First-principles data

When lithium silver bismuth bromide (Li₂AgBiBr₆) (space group C2, No. 5) is calculated with r2SCAN+rVV10 shifted to the HSE06 gap, the 589 nm refractive index for polarization 23° off the c-axis is 2.20, the n(589 nm) at 42° from the a axis is 2.30 and the refractive index for 589 nm light polarised parallel to the b-axis is 2.32.
When SbO₂ (space group Pnna, No. 52) is calculated with r2SCAN shifted to the HSE06 gap, the refractive index for 589 nm light polarised parallel to the a-axis is 2.24, the refractive index for 589 nm light polarised parallel to the b-axis is 2.24 and the n (E ∥ c, λ = 589 nm) is 2.12. Experiment gives SbO2 (cervantite, Pna21) a refractive index of 2 (at 589 nm) and a refractive index of 2 (at 589 nm, single value listed).
We ran r2SCAN+rVV10 shifted to the HSE06 gap on Ag2HgBr3Cl (space group Cm) and found that its 589 nm refractive index for polarization 49° off the c-axis is 2.21, its refractive index for 589 nm light polarised parallel to the b-axis is 2.27 and its n(589 nm) at 24° from the a axis is 2.51.
We ran r2SCAN shifted to the HSE06 gap + SOC on PbCdI₂Br₂ (space group C2/m, No. 12) and found that its n(589 nm) at 44° from the a axis is 2.34, its refractive index for 589 nm light polarised parallel to the b-axis is 2.40 and its 589 nm refractive index for polarization 15° off the c-axis is 2.53.
When SrHoIO₆ (space group P3̄1c, No. 163) is calculated with r2SCAN shifted to the HSE06 gap, the real part of the refractive index at 589 nm with the electric field perpendicular to c is 1.82 and the n (E ∥ c, λ = 589 nm) is 1.75.
We ran r2SCAN+rVV10 shifted to the HSE06 gap on cesium rubidium copper arsenide (CsRb₂Cu₃As₂) (space group R3̄m, No. 166) and found that its real part of the refractive index at 589 nm with the electric field perpendicular to c is 3.34 and its n (E ∥ c, λ = 589 nm) is 2.93.
We ran r2SCAN+rVV10 shifted to the HSE06 gap on C₁₀H₁₀FNO₃S (space group P1̄, No. 2) and found that its n(589 nm) at 40° from the a axis is 1.59, its n(589 nm) at 48° from the b axis is 1.86 and its 589 nm refractive index for polarization 4° off the c-axis is 2.02.
When TeSe (space group Fddd, No. 70) is calculated with r2SCAN+rVV10 shifted to the HSE06 gap, the refractive index for 589 nm light polarised parallel to the a-axis is 2.87, the refractive index for 589 nm light polarised parallel to the b-axis is 3.49 and the n (E ∥ c, λ = 589 nm) is 2.78. When TeSe (phase not stated) is measured, the refractive index is 2.8 (film, at 550 nm).
We ran r2SCAN+U shifted to the HSE06 gap on Na3CoF7 (space group Cm) and found that its 589 nm refractive index for polarization 22° off the c-axis is 1.62, its refractive index for 589 nm light polarised parallel to the b-axis is 1.70 and its n(589 nm) at 48° from the a axis is 4.09.
We ran r2SCAN+rVV10 shifted to the HSE06 gap on Ge₂SeS (space group R3m, No. 160) and found that its real part of the refractive index at 589 nm with the electric field perpendicular to c is 3.43 and its n (E ∥ c, λ = 589 nm) is 3.41.
When C₄H₆CdO₂S₄ (space group C2/c, No. 15) is calculated with r2SCAN+rVV10 shifted to the HSE06 gap, the refractive index for 589 nm light polarised parallel to the b-axis is 1.99, the refractive index at 589 nm nearly normal to the bc plane is 2.03 and the 589 nm refractive index for polarization 9° off the c-axis is 2.21.
We ran r2SCAN shifted to the HSE06 gap on lutetium indium oxide (LuInO₃) (space group P6₃cm, No. 185) and found that its real part of the refractive index at 589 nm with the electric field perpendicular to c is 2.00 and its n (E ∥ c, λ = 589 nm) is 2.04.